DFT results

r2SCAN+rVV10 gives ZrCp(NMe2)3 adsorbed on α-cristobalite SiO2(101) with 4.9 Si-CH3 per nm² (coverage 0.61 per nm², intact) a shortest nonbonded distance from adsorbate Zr to surface H of 3.34 Å, a largest change in Zr-C bond length on adsorption of -0.053 Å, a largest change in Zr-N bond length on adsorption of 0.010 Å and a largest change in C-N bond length on adsorption of 0.010 Å.